Calculated properties

Task: estimate the BLYP result for a Bi-for-Sb substitution (next to 6 Te) in GeSb4STe6 [P-3m1] (1 in every 12 substituted) (remark: doubtful: it includes the strain energy of another functional's geometry).
Answer: energy of substitution -0.3 eV

Task: estimate the LDA result for the (10-10) facet of MgCdZnSe3 (magnesium cadmium zinc selenide) [P63mc] (7.2 Å thick film) (remark: doubtful: it includes the strain energy of another functional's geometry).
Answer: surface energy σ 0.5 J/m2